Computed values

When thermal ALD of RhSi on Si-terminated MnP-type RhSi(011) (axes b < a < c) from Rh(acac)(CO)2, then SiCl4, then H2 (doses: 10 Pa for 2 s then 100 Pa for 10 s then 100 Pa for 10 s, with 5 s purges, acac: acetylacetonate) is calculated with a mean-field microkinetic model on optB88-vdW//rev-vdW-DF2 (worse than guessing on published processes) (remark: this model missed its lab check; growth from the precursor alone may be false; the precursor already loosens a ligand as it lands; the model has no sink for the precursor's carbon, so any that stays limits growth; self-limited growth, off the film's composition, with solid SiO2 favoured), the net areal density of Rh atoms added per cycle at 300 °C is 1.8 atoms/nm² and the net areal density of Si atoms added per cycle at 300 °C is 0.11 atoms/nm².